Computed values

rev-vdW-DF2 gives substitutional Zr replacing one N atom at a depth of 0.8 Å beneath the N-terminated ε-TaN(10$\bar{1}$1) surface (Zr does not stay on-site when relaxed) (remark: this method missed its lab check on pure metals) a defect formation energy of substitutional Zr at N site, referenced to elemental solid Zr and gaseous NH$_3$ minus 3/2 H$_2$ of 1.97 eV.
RPBE on rescaled rev-vdW-DF2 geometries gives substitutional Ru on the Ti site 1.0 Å below the Si-terminated C49-TiSi$_2$(021) surface (a<c<b cell choice) (remark: the same calculation in rev-vdW-DF2 missed its lab check on pure metals; the real surface would probably be partly covered by its own adatoms) a substitution energy of Ru for Ti relative to bulk Ru and bulk Ti of 0.35 eV and an energy of segregation from the corresponding site 4.5 Å deep to this site (negative if favorable) of -1.28 eV.
r2SCAN+rVV10 on rescaled rev-vdW-DF2 geometries gives one Sc atom filling a single Ti vacancy 5.1 Å beneath the Si/Ti-terminated (210) facet of TiSi (setting with a > c > b) (remark: the same calculation in rev-vdW-DF2 missed its lab check on pure metals) a substitution energy of Sc for Ti relative to bulk Sc and bulk Ti of 0.26 eV.